[DD-RSH-CAM] K6Na3GaSb4 (P63/mmc), C on Sb's site, site 6h at 0.48 0.96 0.25: double donor level (2+/+) above E_v = 0.56 eV, double donor level (2+/+) below E_c = 1.16 eV, donor level (+/0) above E_v = 0.66 eV, donor level (+/0) below E_c = 1.06 eV, acceptor level (0/-) above E_v = 1.36 eV, acceptor level (0/-) below E_c = 0.36 eV
[r2SCAN with HSE06 band edges] FeAs4 (C222_1, orthorhombic), As-site vacancy (V_As), Wyckoff 8c, x = 0.22, y = 0.48, z = 0.7: triple acceptor level (2-/3-) above E_v = 1.22 eV, triple acceptor level (2-/3-) below E_c = 0.27 eV
[HSE06] FeOCl-type TiNBr, native Br interstitial (Br_i): transition level (+/-) above E_v = 1.16 eV, transition level (+/-) below E_c = 0.44 eV
[HSE06] theta-Al2O3, Si-vacancy pair (Si_Al–V_O): donor level (+/0) above E_v = 5.49 eV, donor level (+/0) below E_c = 1.08 eV, acceptor level (0/-) above E_v = 6.02 eV, acceptor level (0/-) below E_c = 0.56 eV
[HSE06] ZB GaAs, As antisite on the Ga site (As_Ga): double donor level (2+/+) above E_v = 0.44 eV, double donor level (2+/+) below E_c = 0.91 eV, donor level (+/0) above E_v = 0.81 eV, donor level (+/0) below E_c = 0.54 eV
[HSE06] SrY2Si3O10 (P-1), Si vacancy, site 2i at 0.17 0.23 0.04: triple donor level (3+/2+) above E_v = 0.17 eV
[DD-RSH-CAM] wurtzite CdSe, Cr-for-Cd substitution (Cr_Cd): donor level (+/0) above E_v = 0.23 eV, donor level (+/0) below E_c = 1.87 eV [experiment: CdSe (P63mc): defect level above the valence band 0.64 eV (for Cr, single donor (0/+))]
[HSE06] CuGa2AsS2 (I-4m2, tetragonal), N-for-S substitution (N_S) (remark: further charges may be stable): acceptor level (0/-) above E_v = 0.49 eV, acceptor level (0/-) below E_c = 0.67 eV
[r2SCAN with HSE06 band edges] Nd(SO4)(OH) (P2_1/c, monoclinic), native O interstitial (O_i) (remark: 4f levels left out): transition level (0/2-) above E_v = 3.35 eV, transition level (0/2-) below E_c = 4.03 eV
[HSE06] amorphous ZrO2, Fe on Zr's site, mean over sites (remark: this method failed its lab check; a learned potential made the glass): acceptor level (0/-) above E_v = 1.05 eV, acceptor level (0/-) below E_c = 4.16 eV, double acceptor level (-/2-) above E_v = 3.34 eV, double acceptor level (-/2-) below E_c = 1.87 eV
[HSE06] Ba3MgTa2O9 (P-3m1), Mg vacancy (remark: further charges may be stable): transition level (2+/2-) above E_v = 0.94 eV, transition level (2+/2-) below E_c = 3.92 eV
[r2SCAN with HSE06 band edges] AgMg2GaS4 (I-42m, tetragonal), Mn-for-Mg substitution (Mn_Mg): donor level (+/0) above E_v = 0.47 eV
[DD-RSH-CAM] SrCaMgSbAs (Cmc2_1, orthorhombic), O-for-As substitution (O_As): donor level (+/0) above E_v = 1.17 eV, donor level (+/0) below E_c = 0.53 eV, acceptor level (0/-) above E_v = 1.42 eV, acceptor level (0/-) below E_c = 0.28 eV
[r2SCAN with HSE06 band edges] (H3O)LiSO4 (Pna2_1, orthorhombic), native O interstitial (O_i): double donor level (2+/+) above E_v = 0.30 eV
[DD-RSH-CAM] AgScS2 (P-3m1, trigonal), Mn-for-Sc substitution (Mn_Sc): acceptor level (0/-) above E_v = 0.20 eV, acceptor level (0/-) below E_c = 2.01 eV
[r2SCAN] diamond cubic Si (Fd-3m, cubic), In-Sn pair (In_Si–Sn_Si): acceptor level (0/-) above E_v = 0.21 eV
[HSE06] kieserite (MgSO4·H2O), H-site vacancy (V_H): donor level (+/0) above E_v = 0.87 eV, donor level (+/0) below E_c = 6.80 eV, acceptor level (0/-) above E_v = 1.70 eV, acceptor level (0/-) below E_c = 5.97 eV
[r2SCAN+rVV10 with HSE06 band edges] Ba4Bi2O (I4mm, tetragonal), native Bi interstitial (Bi_i) (remark: further charges may be stable): transition level (3+/+) above E_v = 0.16 eV
[r2SCAN with HSE06 band edges] tetragonal scheelite BiVO4, Cr-for-vanadium substitution (Cr_V) (remark: further charges may be stable): transition level (+/-) above E_v = 1.96 eV, transition level (+/-) below E_c = 1.33 eV
[HSE06] YSc5N6 (C2/m, monoclinic), Y-site vacancy (V_Y): transition level (3+/3-) above E_v = 0.32 eV, transition level (3+/3-) below E_c = 0.64 eV
[HSE06] Ge2SiAs3 (C2/m, monoclinic), As-site vacancy (V_As), Wyckoff site 4i, x = 0.34, y = 0, z = 0.95: acceptor level (0/-) above E_v = 0.43 eV, acceptor level (0/-) below E_c = 0.67 eV, double acceptor level (-/2-) above E_v = 0.92 eV, double acceptor level (-/2-) below E_c = 0.18 eV
[HSE06] 2H-WS2 (P63/mmc), La on W's site (remark: further charges may be stable): acceptor level (0/-) above E_v = 0.35 eV, acceptor level (0/-) below E_c = 1.19 eV, double acceptor level (-/2-) above E_v = 0.75 eV, double acceptor level (-/2-) below E_c = 0.80 eV
[HSE06] Sb2SeS2 (R-3m), Se vacancy (remark: further charges may be stable): transition level (2+/0) above E_v = 0.75 eV, transition level (2+/0) below E_c = 0.13 eV
[DD-RSH-CAM] SbSiTe3 (R-3, rhombohedral), I-for-Te substitution (I_Te) (remark: further charges may be stable): transition level (+/-) above E_v = 0.77 eV, transition level (+/-) below E_c = 0.12 eV
[r2SCAN with HSE06 band edges] Sc(TeO3)F (Pnna, orthorhombic), vanadium-for-Sc substitution, 4d site at (0.07, 0.25, 0.25): double donor level (2+/+) above E_v = 0.35 eV
[r2SCAN+rVV10 with HSE06 band edges] MgCdSe2 (R3m), interstitial Cd (remark: further charges may be stable): double donor level (2+/+) above E_v = 2.17 eV, double donor level (2+/+) below E_c = 0.14 eV, donor level (+/0) above E_v = 2.25 eV, donor level (+/0) below E_c = 0.06 eV
[HSE06] alpha-GeTe (R3m, rhombohedral), O interstitial (O_i) (remark: further charges may be stable): transition level (0/2-) above E_v = 0.10 eV, transition level (0/2-) below E_c = 0.62 eV
[PBE0] rhombohedral LaAlO3 (R-3c), Mg on Al's site next to Sr on La's site (remark: the host may rearrange around Mg_Al–Sr_La(+1); a level of Mg_Al–Sr_La may be missing): donor level (+/0) above E_v = 0.55 eV
[r2SCAN with HSE06 band edges] Si5O(PO4)6 (R-3), Mn on Si's site, site 6c at 0 0 0.43 (remark: further charges may be stable): donor level (+/0) above E_v = 1.35 eV, donor level (+/0) below E_c = 6.50 eV
[r2SCAN with HSE06 band edges] AlGeO3 (P-31m, trigonal), C-for-O substitution (C_O): transition level (4+/2+) above E_v = 0.13 eV
[HSE06] Tl2HfSe3 (P21/m), interstitial Se (remark: further charges may be stable): transition level (0/2-) above E_v = 0.80 eV, transition level (0/2-) below E_c = 0.22 eV
[r2SCAN with HSE06 band edges] orthorhombic MgSnN2, native N interstitial (N_i) (remark: further charges may be stable): triple donor level (3+/2+) above E_v = 0.11 eV